DFT results

formula & symmetry & system & functional & remark & result \\
\hline
delafossite AgInO2 & R-3m & Re substituting for Ag, 1 in 7 & AM05 & - & total spin magnetic moment of the cell 4.073 μB; highest spin magnetic moment among all atomic sites 3.267 μB \\
Rb3CrH6 & Fm-3m & neutral vacant rubidium site (12-fold site), calculated in a cell of 40 atoms & TASK & - & total spin magnetic moment of the cell 11 μB; highest spin magnetic moment among all atomic sites 2.798 μB \\
AgSe2NbO7 & Cmcm & bismuth-on-selenium substitution, on 1 of 8 sublattice sites & SOGGA & - & total spin magnetic moment of the cell 1 μB; highest spin magnetic moment among all atomic sites 0.235 μB \\
In2BAs3 & P3m1 & iron-on-indium substitution (site 4 of 4), on 1 of 16 sublattice sites & DFT-LDA & doubtful: the moment doesn't fit the electron count, so bands are partly filled on this k-mesh & total spin magnetic moment of the cell 3.249 μB; highest spin magnetic moment among all atomic sites 2.431 μB \\
SrMoN3 & P1 & tantalum-on-molybdenum substitution (site 1 of 2), on 1 of 6 sublattice sites & TASK & - & total spin magnetic moment of the cell 1 μB; highest spin magnetic moment among all atomic sites 0.302 μB \\
Ba2AuInO4 & P4/mmm & cobalt-on-gold substitution, on 1 of 4 sublattice sites & PBEsol+SOC & - & total spin magnetic moment of the cell 2 μB; highest spin magnetic moment among all atomic sites 1.789 μB; largest orbital moment magnitude on any atom 0.030 μB \\
In6AlP7 & R3m & Pb substituting for In (site 2 of 6), 1 in 18 & r2SCAN meta-GGA & doubtful & total spin magnetic moment of the cell 0.250 μB; highest spin magnetic moment among all atomic sites 0.038 μB \\
SnGe14Si & R3m & neutral vacant germanium site (site 9 of 14), calculated in a cell of 48 atoms & r2SCAN meta-GGA & doubtful & total spin magnetic moment of the cell 0.000 μB \\
AgCuCdSiTe4 & I-4 & bismuth-on-silicon substitution, on 1 of 5 sublattice sites & r2SCAN meta-GGA & - & total spin magnetic moment of the cell 1 μB; highest spin magnetic moment among all atomic sites 0.092 μB \\
hexagonal perovskite Ba5Ta4O15 & - & lead-on-tantalum substitution (3-fold site), on 1 of 4 sublattice sites & GGA-PBEsol & - & total spin magnetic moment of the cell 1 μB; highest spin magnetic moment among all atomic sites 0.322 μB \\
Al4NP2As & Pmm2 & neutral vacant nitrogen site, calculated in a cell of 32 atoms & r2SCAN meta-GGA & - & total spin magnetic moment of the cell 0.998 μB; highest spin magnetic moment among all atomic sites 0.050 μB \\
Pb8S5Se3 & Pm & neutral vacant selenium site (site 3 of 3), calculated in a cell of 32 atoms & DFT-LDA & - & total spin magnetic moment of the cell 0.000 μB; highest spin magnetic moment among all atomic sites 0.000 μB \\